First-principles data

Compound; Space group; System; Theory; Remark; Result; lab value
Ba39TcBi16O16; I4/mmm, tetragonal; -; r²SCANh; the magnetic order is undecided; "maximum local magnetic moment 2.49 μB; saturation magnetization 0.02 T"; -
Na4IrO5; I4, tetragonal; -; r2SCAN; the crystal is unstable; ΔE for O2 release 2.02 eV per molecule; -
Sc4C3; I-43d, cubic; -; HSE06; -; calculated energy gap 1.03 eV; -
Na2Ti3O7; P21/m, monoclinic; (001) facet; r2SCAN; -; ionization potential 5.38 eV; -
rock-salt LaO; Fm-3m; -; SCAN; -; net magnetic moment μ 0.00 μ_B/atom; -
MgAl2Te4; R-3m, rhombohedral; -; r²SCAN+rVV10; -; E_f -0.66 eV per atom; -
TiBeSi; Pnma, orthorhombic; -; r2SCAN; -; r2SCAN adsorption energy of Cl relative to that of OH 0.03 eV; -
Tl2ZrSnS4; C2/c, monoclinic; -; r²SCAN+rVV10; -; "volumetric mass density 6.23 g/cm^3; energy relative to the most stable decomposition products 4 meV per atom; cohesive energy Ec 4.30 eV per atom"; -
Cd2SiO3F2; Cmc21, orthorhombic; -; HSE06; -; mean atomic volume 12.6 Å3/atom; -
MnBe2P2; P-3m1, trigonal; -; HSE06; -; calculated energy gap 0.61 eV; -
MnFeAs; F-43m, cubic; -; r2SCAN; -; "maximum local magnetic moment 3.52 μB; saturation magnetization 0.53 T; spin polarization ratio at the Fermi energy (absolute value) 99 %"; MnFeAs (tetragonal, P4/nmm): ordered moment = 3.6 μB (for Mn, 290 K)
Ni25Si9; P-3, trigonal; (10-12) facet, non-spin-polarized; r2SCAN; -; surface energy γ 2.32 J m-2; -
LaNi3Ge3; C2/m, monoclinic; (11-4) facet, non-spin-polarized; r2SCAN; -; surface energy γ 1.07 J m-2; -
TiVMoN3; P21/m, monoclinic; -; r2SCAN; -; mean atomic volume 9.3 Å3/atom; -
La6Sc4Ga5BO24; I-4c2; -; HSE06; -; net magnetic moment μ 0.00 μ_B/atom; -
half-Heusler TaCoSn; F-43m, cubic; (111) facet, non-spin-polarized; PBEsol; may be polar; surface energy γ 2.34 J m-2; -
Cs8As2Se7; P-1, triclinic; -; r²SCAN+rVV10; -; "volumetric mass density 4.17 g/cm^3; energy relative to the most stable decomposition products 45 meV per atom; cohesive energy Ec 2.95 eV per atom"; -
OsSbS; Fdd2; -; r²SCAN+rVV10; -; mean atomic volume 18.5 Å3/atom; -
Zn31SnTe32; P-43m, cubic; -; r²SCAN+rVV10; -; net magnetic moment μ 0.00 μ_B/atom; -
YOI; P4/nmm, tetragonal; -; r²SCAN+U, at the ground state's structure; -; estimated energy separation from the Ce³⁺ 5d state to the conduction band minimum 0.68 eV; -
BaO6; Ccce, orthorhombic; -; r²SCAN+rVV10; -; E_f -0.78 eV per atom; -
CuNb8Si2S16F6; P3m1, trigonal; -; vdW-DF3-opt2; -; exfoliation energy (E_exf) 8.5 meV Å⁻²; -
Cu8Mo3O16(SO4); Pm, monoclinic; -; HSE06; -; mean atomic volume 13.4 Å3/atom; -
RbTa3Mo6Si18N36; Amm2; -; r2SCAN; -; calculated energy gap 0.43 eV; -